DFT results

Calculations on F on Te's site in rhombohedral Bi2Te3 in R-3m (on the 3a site with 6 Bi neighbours at a mean 3.27 Å) with HSE yield a dNN(F–Bi) at q = +1 of 2.50 Å, a F off-site displacement, q = +1 of 1.22 Å, a dNN(F–Bi) at q = -1 of 2.53 Å and a F off-site displacement, q = -1 of 1.35 Å.